At the HSEsol level, the (001) face of Ta5W6Mo (Immm, No. 71) (thickness t = 13.5 Å) shows a calculated band-gap energy of 0.0 eV.

At the HSE level, a neutral Mg vacancy in CaMg2Pt9 (R-3m, No. 166) (36-atom supercell, referenced to the pure elements) (remark: doubtful: it includes the strain energy of another functional's geometry) shows an E_f of 2.7 eV.

At the DFT-LDA level, an isolated sheet of ordered ZrS0.5Se1.5 (Pmn21, No. 31) (layer count 4) (remark: doubtful) shows a VBM depth below vacuum of 5.7 eV.

According to r²SCAN, the (100) face of ordered InP0.6As0.4 (C2, No. 5) (thickness t = 4.7 Å) has an electron work function of 4.4 eV.

According to MS-B86bl, a neutral H interstitial defect in Hf4NbC2N3 (I4mm, No. 107) (50-atom supercell, referenced to the pure elements) (remark: doubtful: it includes the strain energy of another functional's geometry) has an E_f of 1.5 eV.

At the HSE level, Re substituting for Si (4-fold site) in BaSi4O9 (P-6c2) (1 in 8) shows a calculated largest spacing between adjacent energy levels near the Fermi level of 2.543 eV, a calculated energy gap between occupied and unoccupied states of 2.543 eV, a total spin magnetic moment of the cell of 1 μ_B and a largest on-site spin moment of 0.517 μ_B.

According to GGA-PBEsol, neutral antisite Ir on the Pt sublattice in Ir7Pt (Fm-3m, No. 225) (32-atom host supercell) has a mean density of states in a window of roughly ±0.4 eV centred on EF of 1.000 states/eV per atom.

At the HISS level, an isolated sheet of MgSnO2 (Pmm2, No. 25) (1L nanosheet) shows a calculated lowest direct bandgap of 3.594 eV.

According to vdW-DF3-opt1, Ni3In2 (P63/mmc, No. 194) has a calculated band-gap energy of 0.0 eV.

At the r²SCAN+rVV10 level, BaRuO4 (P21/c, No. 14) shows a largest on-site spin moment of 0.915 μ_B.

At the r²SCAN+SOC level, neutral antisite Cu on the Pt sublattice (5-fold site) in Y2Pt3CuGa4 (P-4m2, No. 115) (30-atom supercell, referenced to the pure elements) (remark: doubtful: it includes the strain energy of another functional's geometry) shows an E_f of 1.5 eV.

According to HSE06+D3(BJ), P substituting for Si in CuSiO3 (Pmma) (12.5% P) (remark: not the ground state) has a total spin magnetic moment of the cell of 7 μ_B and a largest on-site spin moment of 0.738 μ_B.